First-principles data

- gaseous NiOCl2: ωB97M-V//ωB97X-D3(BJ) energy of the triplet relative to the quintet 20.3 kJ/mol